Simulation summary

RhVSb in F4̄3m by r²SCAN+SOC => magnetization M 0.33 Bohr magnetons per atom